First-principles data

Task: estimate the DFT (r2SCAN) result for CaPuO2(SeO3)2 (No. 2).
Answer: magnitude of ms(Pu) with SOC 1.52 μ_B and total spin moment (SOC included) 1.87 μB per formula unit